Simulation summary

Calculations on a surface Mo atom (bonded to 10 Mo, and to N of the adsorbate; 0.1 Å above the adsorbate-free surface's top heavy atom; one of 2 alike) beside the adsorbed product of the step N2H4 → NHNH2* + H* (N2H4 dissociates at a bond to H) on Mo(110) (clean surface) (surface coverage 0.89 nm⁻²) with r²SCAN+rVV10 (remark: the product may have lower forms) yield a minimum bond distance r_min(Mo–Mo) of 2.64 Å, a longest Mo-Mo bond distance of 3.19 Å and a Mo(surface)-N(adsorbate) bond distance of 2.13 Å.